DFT results

Tl3Mn2Se4 [C2/c] / r2SCAN+rVV10 / occupation n_6s per Tl atom: 1.9 / thallium 6s band centre (filled states only, Fermi level at zero): -4.74 eV / occupation n_6p per Tl atom: 1.0 / occupation n_3d per Mn atom: 5.3 / manganese 3d band centre (filled states only, Fermi level at zero): -2.98 eV / occupation n_4p per Se atom: 4.7
Y3Ag2Au [P4/mmm] / r²SCAN / atomic volume: 23.5 A^3/atom
Y4AuZn2Al [R-3m] / r²SCAN / imaginary part of the interband dielectric function at 0.5 eV: 49 / imaginary part of the interband dielectric function at 0.75 eV: 24 / imaginary part of the interband dielectric function at 1 eV: 18 / imaginary part of the interband dielectric function at 1.25 eV: 18 / imaginary part of the interband dielectric function at 1.5 eV: 21 / imaginary part of the interband dielectric function at 2 eV: 17
Sc2TiTe4 [C2/m] / r²SCAN / average spin moment per Ti atom including induced moments: 1.67 μ_B
Y2Ru3Ga [R-3m] / r²SCAN / intensity reflection coefficient at 450 nm: 54 % / intensity reflection coefficient at 550 nm: 58 % / intensity reflection coefficient at 633 nm: 62 % / intensity reflection coefficient at 650 nm: 63 %
Ca2UHfN4 [P2/m] / r²SCAN / density of states at the Fermi level: 0.27 per eV per atom
NbVC2 [R-3m] / r²SCAN / intensity reflection coefficient at 450 nm: 47 % / intensity reflection coefficient at 550 nm: 46 % / intensity reflection coefficient at 633 nm: 44 % / intensity reflection coefficient at 650 nm: 45 %
Mg3In4 [I4/mmm] / r²SCAN / atomic volume: 24.0 A^3/atom